With GFN1-xTB (tight binding), we obtain for NiSi2 [Fm-3m] (-1.5% biaxial strain in the (110) plane) a strain energy Es of 1.839 meV atom⁻¹ and an average of the two in-plane principal stresses (tension taken as positive) of -1.077 GPa.
Calculations on trigonal HgZnTe2 [#156] (under biaxial strain of +3% in the (11-20) plane, other dimensions fixed) with PBEsol yield a strain energy Es of 17.06 meV atom⁻¹ and an average of the two in-plane principal stresses (tension taken as positive) of 2.741 GPa.
With r²SCAN+D3(BJ), we obtain for orthorhombic Ti3Zr3Te4 [#38] (under uniaxial strain of +1% in the [100] direction) a strain energy Es of 1.378 meV atom⁻¹ and a uniaxial stress (tension positive) of 1.824 GPa.
With PET-OMat-S (machine-learned potential), we obtain for VTl2F4 [I4/mmm] (+2.4% biaxial strain in the (001) plane) a strain energy Es of 5.516 meV atom⁻¹ and an average of the two in-plane principal stresses (tension taken as positive) of 1.910 GPa.
With r2SCAN, we obtain for In3AsS3 [Cm] (+4.5% uniaxial strain along [001], other dimensions held) a strain energy Es of 10.12 meV atom⁻¹ and a uniaxial stress (tension positive) of 2.491 GPa.
Calculations on trigonal Zn2Mg2SSe3 [#156] ([11-20] axis strained by +2%, remaining dimensions unchanged) with r²SCAN+D3(BJ)-ATM yield a strain energy Es of 2.563 meV atom⁻¹ and a uniaxial stress (tension positive) of 1.730 GPa.
Calculations on rhombohedral In4NP3 [#160] (biaxially strained by +1% in the (0001) plane) with r2SCAN yield a strain energy Es of 2.090 meV atom⁻¹ and an average of the two in-plane principal stresses (tension taken as positive) of 1.441 GPa.
Calculations on tetragonal SiGe [#95] (under uniaxial strain of -1.2% in the [001] direction) with PET-OMAD-S (machine-learned potential) yield a strain energy Es of 0.777 meV atom⁻¹ and a uniaxial stress (tension positive) of -0.984 GPa.